Computed values

- TiN(100) (clean surface), reaction [C4H10O3P]* + Mo(PhEt)2 → [C4H10O3P]Mo(PhEt)* + PhEt (Mo(PhEt)2 = bis(ethylbenzene)molybdenum) at a full inhibitor layer of butylphosphonic acid (bound by BuPO3H2 → PC4H10O3* + ½ H2; 5.6 per nm²), less one molecule per cell,, 10 Pa gas pressure, 1.78 nm² cell: transition-state theory on rev-vdW-DF2//r²SCAN+rVV10 (remark: not checked against measurements; from a constrained structure, not a true saddle; its electronic state is in doubt; the final products' energy is unknown; with estimated vibrations) log₁₀ of the net reaction rate per surface site (s⁻¹) at 150 °C, side reactions ignored -64.5, log₁₀ of the net reaction rate per surface site (s⁻¹) at 250 °C, side reactions ignored -52.5, log₁₀ of the net reaction rate per surface site (s⁻¹) at 350 °C, side reactions ignored -44.4